Computed values

Task: estimate the r2SCAN on HSE06 geometries result for the Al$_{\mathrm{Hf}}$–W$_{\mathrm{Hf}}$ pair in m-hafnium oxide (charge 0, spin 1/2, about C1 symmetry, nucleus: Hf with 7 O at 2.03 to 2.31 Å, 3.49 Å from the atom with the most spin) (remark: hardly checked against measurements for such a metal; the isotropic part lacks core polarization).
Answer: isotropic hyperfine coupling constant of ¹⁷⁷Hf 6.30 MHz and dipolar ¹⁷⁷Hf hyperfine coupling constant T (A∥ = a$_{iso}$ + 2T) -0.20 MHz